{"compound": "Co2 Fe1 Ni1", "space_group": "P4/mmm, tetragonal", "method": "DFT (LDA)", "net magnetic moment μ [μB per atom]": 1.47}
{"compound": "ordered Sc0.6Ga0.2Al0.2N", "space_group": "R3m, rhombohedral", "system": "lattice fixed to that of Sc3InAlN5", "method": "DFT-PBE", "calculated minimum vertical band gap [eV]": 1.599}